compound & space group & system & theory & result \\
\hline
monoclinic CuAuRb2Se2 & No. 12 & +2% uniaxial deformation along [001] & SevenNet-0 (machine-learned potential) & V/N 35.0 Å^3/atom \\
orthorhombic Lu3LaTe4F4 & No. 44 & - & DFT (PBEsol) & lowest ω_opt(Γ) (< 0 if imaginary) 60.84 cm⁻¹ \\
KHg2InSe4 & I222 & - & r2SCAN+rVV10 & hole effective mass mh* harmonically averaged over directions 1.192 m_e \\
tetragonal NiIr5 & No. 123 & - & LAK & electronic DOS in a window of about ±0.4 eV centered on the Fermi energy 0.947 states/eV per atom \\
tetragonal ordered In0.4Ga0.2Al0.4Sb & No. 119 & - & PET-MAD-S 1.6 (machine-learned potential) & bulk modulus B0 46 GPa \\
rhombohedral GaSrB2O6 & No. 148 & under biaxial strain of -1% in the (0001) plane & optB88-vdW & electronic DOS in a window of about ±0.2 eV centered on the Fermi energy 0.688 states/eV per atom \\
cubic ZnInF3 & No. 221 & - & DFT-LDA & V/N 13.1 Å^3/atom \\
Ga2SeTeS & Cc & - & DFT (PBEsol) & V/N 25.4 Å^3/atom \\
trigonal AlBN2 & No. 156 & sheared by +2.25% between the [11-20] and [1-100] axes & SCAN+rVV10 & strain energy Es 1.771 meV/atom; shearing stress 3.013 GPa \\
orthorhombic PdRb2F2I2 & No. 25 & - & evGW@r2SCAN & calculated band gap 3.84 eV \\
tetragonal HgSiN2 & No. 122 & - & DFT (PBEsol) & bulk modulus B0 186 GPa \\
rhombohedral PbHgF6 & No. 148 & cell parameters taken from HgSnF6 & DFT (PBEsol) & average nearest-neighbor distance 2.110 Å; average of the 6 shortest interatomic distances from the Pb site 2.087 Å \\